First-principles data

Crystal; System; Functional; Remark; Parent-crystal energy at the film's strain, referenced to the bulk monoclinic P21/c phase at zero strain [meV per cation]
a free-standing (111) film of 5 cation layers cut from cubic (Fm-3m) ZrO2; at +3% biaxial strain, bare, held to its symmetry; r²SCAN+rVV10; not checked against measurements; 192.2